Simulation summary

When an N atom (bonded to 4 Ga at 1.95 to 1.97 Å; 3.2 Å from the defect's centre; 3.4 Å into the GaN from the interface) at an N vacancy (charge +1; 4.4 Å into the GaN from the interface) in a stack of SiO2 on GaN(1-100) is calculated with PBEsol ΔSCF on HSE06 geometries (remark: atoms' shifts narrowly missed their lab check; one small model of the interface), the ΔBE(N 1s) vs. the interior average of defect-free GaN is 0.49 eV, the initial-state component of the N 1s binding-energy shift, referenced to the average peak position inside the pristine GaN is 0.58 eV and the N 1s CLS, final-state term (zero at the mean line inside defect-free GaN) is -0.09 eV. When the reaction Rh(hfac)(CO)2* → Rh(CF3C(O)CC(CF3)O)(CO)2* + H* on Rh(111) precovered with 23.5 B per nm² (1.57 nm² cell, hfac: hexafluoroacetylacetonate) is calculated with harmonic transition-state theory on optB88-vdW//rev-vdW-DF2 (remark: the same calculation in rev-vdW-DF2 missed its lab check on clean surfaces' barriers; the surface itself rearranges; the layer has a lower arrangement that the search missed; the barrier may be too high, as the path starts above the reactants' lowest state; the layer rearranges into a higher form than its reference, and a lower one may exist; the search may have missed a lower arrangement of the layer; only an estimate, as no saddle converged; may be too fast, as any rise to the separated fragments isn't counted), the log10 of the forward rate constant in s⁻¹ at 200 °C is -5.3, the log10 of the forward rate constant in s⁻¹ at 300 °C is -1.9 and the log10 of the forward rate constant in s⁻¹ at 400 °C is 0.6. When an In atom (with a share of the trapped electrons; neighbours O at 2.11, 2.13, 2.26, 2.42 and 2.47 Å; nearest metal In at 2.79 Å; 2.28 Å from the defect) at an O vacancy holding one H (charge -1; as H on metal; the missing O was bonded to 3 In and 1 Zn; nearest metals In at 1.8 Å, In at 2.1 Å, Zn at 2.2 Å, In at 2.3 Å and Ga at 3.2 Å) in amorphous phase of In-Ga-Zn-O with 2:1:1 cation stoichiometry is calculated with HSE06 ΔSCF on r²SCAN geometries (remark: not checked against measurements; a learned potential made the glass; it may ionize in a larger cell; metals trap two of the electrons, and in HSE06 such forms are almost never as stable as charge +1; without the cell's charged background, about 0.2 eV higher per unit of positive charge), the core-electron binding energy shift ΔCEBE of In 3d from the In mean in the defect-free film is -0.57 eV. When an O atom (of a hydroxyl; neighbours Ga at 1.85 Å (which has 4 O), Ga at 2.10 Å (5 O), In at 2.37 Å (5 O); H at 1.014 Å; 1.01 Å from the defect) at interstitial H (charge -1; as a hydroxyl; nearest metals Ga at 2.2 Å, Ga at 2.7 Å, Ga at 2.7 Å, Ga at 2.8 Å and In at 3.0 Å) in amorphous phase of In-Ga-Zn-O with 1:4:1 cation stoichiometry is calculated with DFT-r2SCAN (remark: such values missed their lab check; a learned potential made the glass; metals trap two of the electrons, and in HSE06 such forms are almost never as stable as charge +1; includes a lasting rearrangement of the glass), the oxygen-17 quadrupolar coupling C_Q is 4.69 MHz and the asymmetry η_Q of the quadrupole coupling tensor is 0.59. When tetragonal HfO2:La,P (P42/nmc, 6.25% La and 6.25% P relative to all cations) (zero pressure, one Hf28La2P2O64 SQS) is calculated with r²SCAN+rVV10 (remark: the tetragonal cell is distorted, and is tetragonal only on average), the effective coordination number of lanthanum is 7.7, the d_mean(La), bond length is 2.423 Å, the effective coordination number of hafnium is 6.3, the d_mean(Hf), bond length is 2.123 Å, the effective coordination number of phosphorus is 4.0 and the d_mean(P), bond length is 1.558 Å. When F on O's site next to N on O's site in cubic Y2O3 (Ia-3) (charge -1, spin 1/2, about C1 symmetry, nucleus: N with 4 Y at 2.22 to 2.29 Å, part of the defect, 4.83 Å from the atom with the most spin) is calculated with DFT-HSE06 (remark: this charge is never the stable one), the ¹⁴N A-tensor eigenvalue of smallest magnitude is 0.15 MHz, the principal component of A(¹⁴N) with the second-largest magnitude is 0.17 MHz, the largest-magnitude principal component of the nitrogen-14 hyperfine interaction is 0.27 MHz and the core spin-polarisation contribution to the ¹⁴N Fermi contact term is 0.01 MHz. We ran PBEsol on HSE06 geometries on Zr on Hf's site next to interstitial O in HfO2 (Pca21) (charge +1, spin 1/2, about C1 symmetry, nucleus: O with 1 O at 1.31 Å, 1 Hf at 2.14 Å and 1 Zr at 2.20 Å, part of the defect and with the most spin) (remark: this charge is never the stable one; the electron may be partly the host's own) and found that its ¹⁷O Fermi contact term is -18.4 MHz, its ¹⁷O dipolar hyperfine coupling T (A∥ = a_iso + 2T) is -69.6 MHz and its ∫(ρ↑ − ρ↓) dV over the atom's Voronoi cell is 0.393 electrons. We ran DFT-HSE06 on the S-Ga pair (S_O–Ga_Si) in low quartz (SiO2) (defect charge 0, electron spin 1/2, point symmetry ~C1) and found that its summed spin population Σρ(Ga) is -0.01 electrons, its summed spin population Σρ(O) is 0.16 electrons, its summed spin population Σρ(S) is 0.84 electrons and its summed spin population Σρ(Si) is 0.01 electrons. We ran transition-state theory on r²SCAN+rVV10 on one Kr atom in a-MgAl2O4 (at one cell's bottleneck, in a ring of 5 Al and 5 O atoms, centred 1.59 Å from the nearest atom of the undisturbed glass, closest contact Kr to O 2.54 Å) (remark: not checked against measurements; a learned potential made the glass; bonds of the glass change; a lower path may be missing; the top is approximate, as no saddle converged; uncertain by an order of magnitude or more; a real film may be far more permeable) and found that its log10 permeability coefficient (mol m⁻¹ s⁻¹ Pa⁻¹) for that cell at 25 °C, dilute gas is -103.3, its log10 permeability coefficient (mol m⁻¹ s⁻¹ Pa⁻¹) for that cell at 200 °C, dilute gas is -70.5 and its log10 permeability coefficient (mol m⁻¹ s⁻¹ Pa⁻¹) for that cell at 400 °C, dilute gas is -53.9. When a Ga atom (neighbours O at 1.90, 1.93, 1.94 and 1.99 Å; H at 1.67 Å; nearest metal Ga at 2.94 Å; 1.67 Å from the defect) at an O vacancy holding two H (charge 0; as two H on metals; the missing O was bonded to 3 Ga; nearest metals Ga at 2.0 Å, Ga at 2.1 Å, Ga at 2.5 Å, Ga at 3.4 Å and In at 3.5 Å) in In-Ga-O in the amorphous phase (In:Ga at. ratio 1:5) is calculated with DFT-r2SCAN (remark: not checked against measurements; a learned potential made the glass; with the core hole its sign may differ), the initial-state chemical shift of the Ga 1s binding energy from its mean in the defect-free film is 0.48 eV and the ΔE_B(Ga 1s, initial state) with respect to the same site in the defect-free cell is -0.37 eV. When the ligand transfer F* + TiCl4 → Cl* + TiFCl3, which hands Cl to a top Ga atom (originally bonded to 3 F and 2 O; already with 1 Cl in place of as many F) on fluorinated β-Ga2O3(010) with 11.6 F/nm² (1.37 nm² surface cell) is calculated with HSE06-D3(BJ)//r²SCAN+rVV10 (remark: not checked against measurements; the ligand ends on another atom; the surface is metastable, as it has a lower form), the reaction energy from the most stable bound state found to the separated products is 1.38 eV. We ran r²SCAN+rVV10 on the band of the skeletal bend at Ti bonded to three N and three O (mixed with the motion of the slab's own bonds; 5 modes per cell) on TiN(111), with a full layer of O in the places of the next N (cell area 0.9 nm²) (remark: not checked against measurements; an idealized termination; less sure, as it couples to atoms that were held) and found that its per-cell infrared absorption intensity for light polarized normal to the surface is 0.0 km/mol.